Computed values

| compound | space group | system | theory | remark | result |
|---|---|---|---|---|---|
| Hf4MoGa | P4/mcc | on the lattice of Hf4FeGa | DFT (r2SCAN) | - | density of states within about 0.4 eV of the Fermi level 0.922 states/eV per atom |
| Ag2InSeS2 | Cc | +3% biaxial strain in the (001) plane | DFT-PBEsol | - | energy relative to the unstrained cell 11.14 meV/atom; mean in-plane stress, positive in tension 2.572 GPa |
| In3Ga4NAs6 | R3m, no. 160 | - | PET-OMat-S (machine-learned potential) | - | volume 24.6 Å³/atom |
| SnZnSSe | P3m1, no. 156 | +3% (0001) biaxial strain | r²SCAN+rVV10 | - | mean electron mass 0.15 m_e |
| AgAuNiSn | P3m1, no. 156 | - | DFT-PBEsol | without LO-TO splitting | top optical phonon 240 cm-1 |
| Fe3Ni4 | R3, no. 146 | - | EAM (force field) | - | bulk modulus 145 GPa |
| NbCu2 | I4/mmm, no. 139 | - | DFT (LDA) | - | density of states within about 0.2 eV of the Fermi level 0.718 states/eV per atom; mean Fermi velocity 5.638 10⁵ m/s |
| NbRu2Zn | Fm-3m, no. 225 | - | DFT-PBEsol | - | density of states within about 0.2 eV of the Fermi level 0.873 states/eV per atom; mean Fermi velocity 3.550 10⁵ m/s |
| FeIr3Ga2 | P4/mmm | +2% biaxial strain in the (110) plane | DFT (r2SCAN) | - | net moment 0.73 μB/atom |
| Sc4RuCo | P4/mmm, no. 123 | - | DFT (LDA) | - | net moment 0.04 μB/atom |
| Cd2Hg2Te3S | P1 | -2% uniaxial strain along [001] | Stillinger-Weber (force field) | - | volume 31.2 Å³/atom |
| Chevrel-phase NpMo6Se8 | R-3 | +1.5% biaxial strain in the (0001) plane | MGGAC | - | largest spin moment on one atom 3.248 μB |